* hcp-Ru STGB (10-12)[1-210] with F solute, substitutional at a Ru site 2.3 Å from the GB plane, one solute per 0.69 nm²: DFT-r2SCAN (remark: this method missed its lab check) segregation energy from a substitutional site in bulk Ru (negative if bound) -0.53 eV